Compound  System  Method  Remark  Bond length Mo-H [Å]  Shortest bond length Mo-Mo [Å]  Longest bond length Mo-Mo [Å]  Bond length Mo-S (to the adsorbate) [Å]
clean Mo(110)  surface Mo atom (bonded to H and 10 Mo, and to S of the adsorbate; 0.1 Å above the adsorbate-free surface's top heavy atom) beside reacted HexSH (split into C6H13S (on Mo) and H (on Mo)), coverage 0.89 per nm²  r²SCAN+rVV10  other products may be lower  1.91  2.72  3.17  2.58